## Ba8ZnGa2 (C2/m), (110) surface, 11.0 Å film
PBEsol results
work function: 2.4 eV

## Ru3NiAl6 (Amm2), neutral Ru vacancy (next to 9 Al, 4 Ni and 1 Ru), 30-atom cell, from the pure elements
HSE06 results
remark: doubtful: it includes the strain energy of another functional's geometry
formation energy: 1.9 eV

## tetragonal PbTiO<sub>3</sub> (P4mm, #99), Au replacing Ti (Au<sub>Ti</sub>), 1 in 8
r²SCAN results
net spin moment of the cell: 1 μB
largest spin moment on one atom: 0.521 μB

## NiAs-type ScTe, Mg replacing Sc (Mg<sub>Sc</sub>), 5.56% Mg
OFR2 results
density of states within about 0.4 eV of the Fermi level: 0.777 states/eV per atom

## tetragonal YRh<sub>2</sub>GaSi (P4/nmm, #129), (1 0 0) surface, 6.1 Å film
AM05 results
work function: 3.8 eV

## orthorhombic PuCo<sub>2</sub>Si<sub>2</sub> (Fmmm, #69), Pd replacing Co (Pd<sub>Co</sub>), 1 in 12
MACE-MPA-0 (machine-learned potential) results
substitution energy: -0.2 eV

## cubic Co<sub>3</sub>Pd (Pm-3m, #221), (1 1 1) surface, 8.3 Å film
AM05 results
density of states within about 0.2 eV of the Fermi level: 1.083 states/eV per atom
spin polarisation near the Fermi level: -72.83 %
largest spin moment on one atom: 1.813 μB

## tetragonal CrGaAl<sub>2</sub> (I4/mmm, #139)
HSE06 results
density of states within about 0.4 eV of the Fermi level: 0.237 states/eV per atom
largest spin moment on one atom: 3.464 μB

## tetragonal SrCuIn<sub>3</sub> (I4mm, #107)
MACE-MPA-0 (machine-learned potential) results
elastic constant C44: 25.39 GPa
Poisson's ratio (Hill average): 0.303
longitudinal speed of sound in a polycrystal: 3.302 km/s
transverse speed of sound in a polycrystal: 1.755 km/s
elastic Debye temperature: 198.2 K

## hexagonal Hf<sub>5</sub>Pt<sub>3</sub> (P6<sub>3</sub>/mcm, #193), neutral Hf vacancy (V<sub>Hf</sub>) (5-fold site), 32-atom cell, Hf-rich
PBEsol results
formation energy: 3.3 eV

## monoclinic NiC<sub>4</sub>N<sub>2</sub>H<sub>8</sub>O<sub>4</sub> (C2/m, #12), 2D sheet, 1 layer
rVV10 results
remark: doubtful
hole mass (harmonic mean over directions): 1.082 m_e

## ReTe2 (P-1), sheet, 1 layer
r2SCAN+rVV10+SOC results
electron affinity: 3.7 eV

## tetragonal LaRu<sub>4</sub>B<sub>4</sub> (P4<sub>2</sub>/n, #86), Ce replacing La (Ce<sub>La</sub>), 1 in 4
vdW-DF2 results
density of states within about 0.4 eV of the Fermi level: 0.707 states/eV per atom

## tetragonal Hf<sub>2</sub>MnIr (P4/mmm, #123), Co replacing Ir (Co<sub>Ir</sub>), 1 in 8
MACE-MPA-0 (machine-learned potential) results
substitution energy: 1.1 eV

## monoclinic Sc<sub>3</sub>BiSe<sub>6</sub> (P2<sub>1</sub>/m, #11)
r²SCAN results
hole mass (harmonic mean over directions): 0.642 m_e

## tetragonal Fe<sub>2</sub>ZnAl (P4/mmm, #123)
LDA results
density of states within about 0.4 eV of the Fermi level: 0.817 states/eV per atom
spin polarisation near the Fermi level: -55.58 %
largest spin moment on one atom: 2.033 μB

## monoclinic AsP<sub>3</sub> (Cm, #8), 2D sheet, 1 layer
HSE06+D3(BJ) results
remark: doubtful
electron affinity: 4.1 eV

## orthorhombic ScAsSe (Pnma, #62), (0 0 1) surface, 4.5 Å film
HSE06 results
calculated band gap: 0.9 eV

## Y2MnS4 (Cmc21), neutral Y vacancy (7-fold site), 28-atom cell, from the pure elements
MACE-MPA-0 (machine-learned potential) results
remark: not the ground state
formation energy: 5.8 eV

## TaNb6Mo2 (C2/m), (100) surface, 9.7 Å film
HSEsol results
work function: 3.8 eV

## tetragonal Ti<sub>8</sub>In (I4/mmm, #139), (1 0 0) surface, 8.9 Å film
HSE06 results
work function: 3.2 eV

## SrPd4Si2 (P42/mnm), (001) surface, 9.4 Å film
r²SCAN results
mean distance to the nearest neighbour: 2.533 Å
distance between the film's outermost nuclei: 8.110 Å
shortest distance between two atoms: 2.405 Å

## monoclinic CsZnBr<sub>3</sub> (C2/m, #12), (0 0 1) surface, 11.6 Å film
HSE12s results
ionization energy: 7.4 eV

## rhombohedral CoPt<sub>3</sub>Se<sub>6</sub> (R-3, #148)
r2SCAN+rVV10 results
density of states within about 0.4 eV of the Fermi level: 0.418 states/eV per atom

## trigonal CuGa<sub>4</sub> (P3<sub>1</sub>21, #152)
HSE06 results
remark: doubtful: it includes the strain energy of another functional's geometry
formation energy: 0.0 eV per atom

## hexagonal Nb<sub>4</sub>C<sub>2</sub>SiSn (P-6m2, #187)
LDA results
density of states within about 0.4 eV of the Fermi level: 0.484 states/eV per atom

## Sr3RhN3 (P63/m), neutral N vacancy, 28-atom cell
LDA results
density of states within about 0.4 eV of the Fermi level: 0.657 states/eV per atom

## orthorhombic Rb<sub>8</sub>Na<sub>4</sub>Bi<sub>3</sub>As (Imm2, #44)
r²SCAN results
electron effective mass: 0.10 electron masses

## half-Heusler YbPtSb, neutral antisite Yb on the Pt sublattice (Yb<sub>Pt</sub>), 24-atom cell
PBEsol results
density of states within about 0.4 eV of the Fermi level: 5.291 states/eV per atom

## trigonal In<sub>4</sub>Au<sub>3</sub>SnBi (P3m1, #156), Zn replacing In (Zn<sub>In</sub>) (site 4 of 4), 1 in 16
HSE06 results
density of states within about 0.4 eV of the Fermi level: 0.318 states/eV per atom

## Zr2TiNb3N6 (P3m1), C substituting for N (site 3 of 6), 1 in 24
r²SCAN results
density of states within about 0.4 eV of the Fermi level: 0.354 states/eV per atom

## zircon-type PrCrO<sub>4</sub>, (1 1 0) surface, 7.7 Å film
PBEsol results
mean distance to the nearest neighbour: 1.801 Å
distance between the film's outermost nuclei: 7.005 Å
shortest distance between two atoms: 1.669 Å